Calculated properties

SnZrPb2O6 (space group No. 25), +0.75% uniaxial strain along [100] by HSE06@PBE => calculated smallest direct gap 3.902 eV
zinc-blende CdSe (space group F-43m) by GGA-PBE => calculated smallest direct gap 0.487 eV [experiment: band gap 1.7 eV (sphalerite, 300 K, direct)]
NiFeO3 (space group No. 148), +2% biaxial strain in the (10-10) plane, other dimensions held by GGA-PBE => net magnetic moment 0.00 μB per atom
TiScIn2O6 (space group No. 87) by GGA-PBE => volume 12.2 Å³ per atom